compound  case  theory  work function φ [eV]
NbMoS4  sheet, +1.5% uniaxial strain in its plane, at right angles to a shortest lattice vector  PW91  6.1